Simulation summary

Within PBEsol on HSE06 geometries, Ag on C's site in C in Fd-3m (charge +2, spin 1/2, about C3v symmetry, nucleus: C with 3 C at 1.47 to 1.50 Å and 1 Ag at 1.90 Å, 3.16 Å from the atom with the most spin, mean of 3 alike) is found to have an isotropic ¹³C hyperfine coupling a of 2.46 MHz, an axial ¹³C hyperfine coupling b (A∥ = a + 2b) of 4.56 MHz and a net spin on the atom (in its Voronoi cell) of 0.035 electrons.